DFT results

Calculations on copper bismuthate in P4/ncc, tetragonal with r2SCAN+rVV10 (remark: not the ground state) yield a largest spin moment on one atom of 0.631 μB. When it is measured, the ordered moment is 0.63 μB (for Cu, very low temperature).